Simulation summary

r2SCAN meta-GGA predicts that Na$_4$SbO$_5$ [I4, No. 79] has an effective density of states for holes at T = 300 K of 2e+20 cm⁻³, a separation of the two highest valence bands in the VBM spin channel of 0.00 eV and a magnitude of the VBM offset between spin channels of 0.19 eV.

r2SCAN meta-GGA gives Ni$_3$Pd$_{12}$Zn [P4/mmm, No. 123] a magnetization M of 0.39 μ_B/atom.

r2SCAN+rVV10 predicts that K$_9$Fe$_2$S$_7$ [P2$_1$3, No. 198] has a number of electrons in occupied 3p states per K atom of 6.0, an occupied K 3p band centre relative to the VBM of -13.88 eV, a number of electrons in occupied 3d states per Fe atom of 6.3, an occupied Fe 3d band centre relative to the VBM of -3.26 eV, a number of electrons in occupied 3p states per S atom of 5.2 and an occupied S 3p band centre relative to the VBM of -1.85 eV.

r2SCAN meta-GGA gives Hf$_2$PtAu$_3$ [P4mm, No. 99] a volume per atom of 18.0 Å^3/atom.

r2SCAN+U gives ZnMnGe2O6 [C2/c] a number of electrons in occupied 4p states per Ge atom of 1.0, an occupied Ge 4p band centre relative to the VBM of -5.68 eV, a number of electrons in occupied 2p states per O atom of 5.1 and an occupied O 2p band centre relative to the VBM of -4.01 eV.

r2SCAN meta-GGA gives Pd5Ag2Au4 [P-1] a Pd 4d projected DOS at the Fermi level (states/eV per Pd atom) of 0.44, an Ag 4d projected DOS at the Fermi level (states/eV per Ag atom) of 0.037 and an Au 5d projected DOS at the Fermi level (states/eV per Au atom) of 0.090.

r2SCAN+U shifted to the HSE06 gap predicts that Sr$_3$MnTi$_2$O$_9$ [P$\bar{3}$m1, No. 164] has a n(0) of 2.28, an electronic dielectric constant of 5.20, a refractive index at 589 nm of 2.39, a long-wavelength birefringence of 0.002, a birefringence value (Δn) at λ = 589 nm of 0.003 and a ν$_d$ of 16.

r2SCAN meta-GGA predicts that Cu3CrS4 [P-43m] has a shear modulus of 22.8 GPa, an E-modulus of 58.7 GPa, a Poisson's ratio (μ) of 0.28, a theoretical density of 3.95 g cm⁻³, a bulk modulus of elasticity of 45.4 GPa and an A$_U$ of 0.33.

r2SCAN meta-GGA gives Y$_3$AgZn [Cmcm, No. 63] a plasma energy ħω_p of 2.29 eV, an rms Fermi velocity ⟨v_F²⟩^(1/2) of 2.63 ×10⁵ m/s, a figure of merit ρ$_{0λ}$ of 26.8 ×10⁻¹⁶ Ω m², a lowest free-carrier plasma energy of 1.74 eV, a maximum plasma frequency of 2.56 eV and a ρ$_{0λ}$ along the best axis of 22.9 ×10⁻¹⁶ Ω m².

r2SCAN+rVV10 gives In$_3$Te [Imma, No. 74] a 11 component of the elastic stiffness tensor in Voigt notation of 58.3 GPa, a 12 component of the elastic stiffness tensor in Voigt notation of 31.2 GPa, a 13 component of the elastic stiffness tensor in Voigt notation of 18.6 GPa, a 22 component of the elastic stiffness tensor in Voigt notation of 51.8 GPa, a 23 component of the elastic stiffness tensor in Voigt notation of 26.4 GPa and a 33 component of the elastic stiffness tensor in Voigt notation of 67.9 GPa.

r2SCAN meta-GGA predicts that the 99Ru Mössbauer spectrum of LaRu2AsN [Cmcm] has a δ(Ru) relative to metallic Ru of -0.45 mm/s, a Ru quadrupole coupling constant of 0.26 mm/s, an EFG V$_{zz}$ (Ru) of 3.36 ×10²¹ V/m² and an EFG asymmetry parameter η at the Ru site of 0.16.

r2SCAN meta-GGA gives NaFeNbSe$_3$ [P2$_1$/m, No. 11] an energy above the hull (EAH) of 21 meV atom⁻¹, a cohesive energy of the solid of 4.23 eV per atom and a theoretical density of 5.38 g cm⁻³.

r2SCAN meta-GGA gives Y$_2$RuGa$_3$ [R$\bar{3}$m, No. 166] a mean ε2 over 800–2500 nm (interband only, no Drude term) of 33.

r2SCAN meta-GGA gives Ba2Ag2TeSF2 [P4mm] a 11 component of the elastic stiffness tensor in Voigt notation of 96.1 GPa, a 12 component of the elastic stiffness tensor in Voigt notation of 26.3 GPa, a 13 component of the elastic stiffness tensor in Voigt notation of 40.9 GPa, a 33 component of the elastic stiffness tensor in Voigt notation of 60.2 GPa, a 44 component of the elastic stiffness tensor in Voigt notation of 28.7 GPa and a 66 component of the elastic stiffness tensor in Voigt notation of 17.9 GPa.

r2SCAN+U shifted to the HSE06 gap gives Sr4FeNbO8 [Cmmm] a n(0) of 2.02, an electronic dielectric constant of 4.09, a refractive index at 589 nm of 2.08, a long-wavelength birefringence of 0.020, a birefringence value (Δn) at λ = 589 nm of 0.025 and a ν$_d$ of 23.

r2SCAN+rVV10 gives Ra2Ca2P2O [I4/mmm] an energy offset between the first and second valence bands of 0.00 eV.

r2SCAN+rVV10 gives CsAuCl$_2$ [P6$_3$/mmc, No. 194] a mean Bader charge on cesium atoms of 0.89 e, a mean Bader charge on gold atoms of 0.26 e and a mean Bader charge on chlorine atoms of -0.57 e.

r2SCAN meta-GGA predicts that SrMg2(AsO4)2 [P-1] has a 24 component of the elastic stiffness tensor in Voigt notation of 8.8 GPa, a 25 component of the elastic stiffness tensor in Voigt notation of 4.2 GPa, a 26 component of the elastic stiffness tensor in Voigt notation of 7.3 GPa, a 34 component of the elastic stiffness tensor in Voigt notation of 5.6 GPa, a 35 component of the elastic stiffness tensor in Voigt notation of 4.6 GPa and a 36 component of the elastic stiffness tensor in Voigt notation of 0.7 GPa.

r2SCAN+U shifted to the HSE06 gap gives WO$_2$F [Pc, No. 7] a computed absorption onset relative to the band gap of 0.28 eV, a lowest photon energy with direct absorption coefficient α$_{dir}$ ≥ 10 μm⁻¹ of 0.67 eV, a direct absorption coefficient at 589 nm of 17 per μm and an ideal solar cell efficiency η (thickness L = 0.5 μm, direct absorption) of 4.1 %.

r2SCAN meta-GGA gives NaAcCr$_2$O$_8$ [I$\bar{4}$m2, No. 119] a number of electrons in occupied 2p states per O atom of 4.7 and an occupied O 2p band centre relative to the VBM of -1.84 eV.

r2SCAN meta-GGA gives Ag5Ga4Sn [C2/m] an EFG V$_{zz}$ (Sn) of -10.4 ×10²¹ V/m² and an EFG asymmetry parameter η at the Sn site of 0.64.

r2SCAN meta-GGA gives Na$_2$AgPbF$_6$ [R3, No. 146] an ε$_2$^inter(0.5 eV) of 3.2, an ε$_2$^inter(0.75 eV) of 9.2, an ε$_2$^inter(1 eV) of 0.39, an ε$_2$^inter(1.25 eV) of 0.11, an ε$_2$^inter(1.5 eV) of 0.55 and an ε$_2$^inter(2 eV) of 0.12.

r2SCAN meta-GGA gives Y$_6$Ag$_5$Ga [Cmmm, No. 65] an ε$_2$^inter(0.5 eV) of 82, an ε$_2$^inter(0.75 eV) of 46, an ε$_2$^inter(1 eV) of 26, an ε$_2$^inter(1.25 eV) of 15, an ε$_2$^inter(1.5 eV) of 11 and an ε$_2$^inter(2 eV) of 9.5.

r2SCAN+rVV10 predicts that C$_8$H$_{18}$N$_3$OP [P$\bar{1}$, No. 2] has a 11 component of the elastic stiffness tensor in Voigt notation of 27.7 GPa, a 12 component of the elastic stiffness tensor in Voigt notation of 5.5 GPa, a 13 component of the elastic stiffness tensor in Voigt notation of 3.9 GPa, a 22 component of the elastic stiffness tensor in Voigt notation of 18.6 GPa, a 23 component of the elastic stiffness tensor in Voigt notation of 5.4 GPa and a 33 component of the elastic stiffness tensor in Voigt notation of 27.7 GPa.